With HSE, we obtain for Mg on Hf's site next to N on O's site in monoclinic HfO2 (space group P21/c) (remark: the host may rearrange around Mg_Hf–N_O(+5); Mg_Hf–N_O(+5) may not be converged) a M_tot (q = +5) of 0 μB.